Calculated properties

We ran GGA-PBEsol on MgZnHgO3 (space group P2/m, #10) and found that its Voigt–Reuss–Hill shear modulus is 27.83 GPa, its E_VRH is 77.96 GPa, its Γ-point frequency of the computational cell's topmost phonon branch is 675.5 cm⁻¹, its mixing enthalpy with respect to R-3m Zn2HgO3 and R-3m Mg2HgO3 is -3.434 meV per atom, its Hill-averaged Poisson ratio is 0.401 and its polycrystalline longitudinal elastic wave velocity vl is 4.611 km/s.

When Fe4HfSi3 (space group P4/mmm, #123) is calculated with SevenNet-0 (machine-learned potential), the Voigt–Reuss–Hill shear modulus is 70.48 GPa, the E_VRH is 194.6 GPa, the C11 is 404.2 GPa, the C12 is 221.6 GPa, the C13 is 241.3 GPa and the C33 is 277.8 GPa.

When CaSr2Sb2 (space group P-3m1, #164) is calculated with PET-OMAD-S (machine-learned potential), the Voigt–Reuss–Hill shear modulus is 15.85 GPa, the E_VRH is 40.96 GPa, the C11 is 57.26 GPa, the C12 is 29.87 GPa, the C13 is 19.91 GPa and the C33 is 46.54 GPa.

When MgCd2ZnTe4 (space group R3m, #160) is calculated with SevenNet-l3i5+D3(BJ) (machine-learned potential), the Voigt–Reuss–Hill shear modulus is 12.46 GPa, the E_VRH is 33.89 GPa, the C11 is 60.81 GPa, the C12 is 31.66 GPa, the C13 is 27.62 GPa and the C33 is 66.84 GPa.

We ran PET-MAD-S 1.6 (machine-learned potential) on PtSbSe (space group Pmn2_1, #31) and found that its Voigt–Reuss–Hill shear modulus is 23.11 GPa, its E_VRH is 64.03 GPa, its Hill-averaged Poisson ratio is 0.385, its polycrystalline longitudinal elastic wave velocity vl is 3.585 km/s, its polycrystalline shear wave velocity is 1.549 km/s and its Debye characteristic temperature from elastic data is 183.9 K.

When B5N3PAs (space group Imm2, #44) is calculated with GGA-PBEsol, the Voigt–Reuss–Hill shear modulus is 214.4 GPa, the E_VRH is 500.0 GPa, the Hill-averaged Poisson ratio is 0.166, the Vickers hardness predicted by an empirical model is 32.37 GPa and the polycrystalline longitudinal elastic wave velocity vl is 11.49 km/s.

We ran GGA-PBEsol on MgHg2O3 (space group Pmm2, #25) and found that its Voigt–Reuss–Hill shear modulus is 9.48 GPa, its E_VRH is 27.51 GPa, its Hill-averaged Poisson ratio is 0.451, its polycrystalline longitudinal elastic wave velocity vl is 3.515 km/s, its polycrystalline shear wave velocity is 1.049 km/s and its Debye characteristic temperature from elastic data is 143.7 K.

We ran PET-MAD-S 1.6+D3(BJ) (machine-learned potential) on SbGaF6 (space group R-3) and found that its Voigt–Reuss–Hill shear modulus is 23.10 GPa, its E_VRH is 53.63 GPa, its C11 is 49.93 GPa, its C12 is -2.72 GPa, its C13 is 23.94 GPa and its C33 is 71.89 GPa.

We ran SevenNet-0+D3(BJ) (machine-learned potential) on ZnTiO3 (space group Cmc2_1, #36) and found that its Voigt–Reuss–Hill shear modulus is 49.75 GPa, its E_VRH is 134.3 GPa, its Hill-averaged Poisson ratio is 0.350, its polycrystalline longitudinal elastic wave velocity vl is 6.550 km/s, its polycrystalline shear wave velocity is 3.148 km/s and its Debye characteristic temperature from elastic data is 478.7 K.

We ran PET-MAD-S 1.6 (machine-learned potential) on MgZrIrTl (space group F-43m, #216) and found that its Voigt–Reuss–Hill shear modulus is 32.18 GPa, its E_VRH is 88.41 GPa, its C11 is 134.9 GPa, its C12 is 107.6 GPa, its C44 is 56.46 GPa and its Hill-averaged Poisson ratio is 0.374.

We ran GGA-PBEsol on K2ScInCl6 (space group R-3, #148) and found that its Voigt–Reuss–Hill shear modulus is 5.63 GPa, its E_VRH is 15.32 GPa, its C11 is 32.67 GPa, its C12 is 19.30 GPa, its C13 is 12.94 GPa and its C33 is 19.63 GPa.

We ran MACE-MPA-0 (machine-learned potential) on Sr2SiO4 (space group P2_1/m, #11) and found that its Voigt–Reuss–Hill shear modulus is 21.49 GPa, its E_VRH is 57.42 GPa, its Hill-averaged Poisson ratio is 0.336, its polycrystalline longitudinal elastic wave velocity vl is 4.611 km/s, its polycrystalline shear wave velocity is 2.292 km/s and its Debye characteristic temperature from elastic data is 307.1 K.

We ran PET-OMat-S (machine-learned potential) on Hf2Cr3Pt (space group R-3m, #166) and found that its Voigt–Reuss–Hill shear modulus is 76.11 GPa, its E_VRH is 199.4 GPa, its C11 is 272.5 GPa, its C12 is 147.9 GPa, its C13 is 111.8 GPa and its C33 is 289.9 GPa.

When K2HfCl4Br2 (space group I4/m, #87) is calculated with PET-OMAD-S (machine-learned potential), the Voigt–Reuss–Hill shear modulus is 4.94 GPa, the E_VRH is 12.86 GPa, the C11 is 17.52 GPa, the C12 is 4.95 GPa, the C13 is 8.24 GPa and the C33 is 21.10 GPa.

When NbPtGa (space group F-43m) is calculated with GGA-PBEsol, the Voigt–Reuss–Hill shear modulus is 72.11 GPa, the E_VRH is 191.4 GPa, the C11 is 250.9 GPa, the C12 is 150.9 GPa and the C44 is 92.12 GPa.

We ran PET-OMat-S (machine-learned potential) on La2Ir2Cu (space group Immm, #71) and found that its Voigt–Reuss–Hill shear modulus is 25.09 GPa, its E_VRH is 69.87 GPa, its Hill-averaged Poisson ratio is 0.392, its polycrystalline longitudinal elastic wave velocity vl is 3.566 km/s, its polycrystalline shear wave velocity is 1.502 km/s and its Debye characteristic temperature from elastic data is 181.4 K.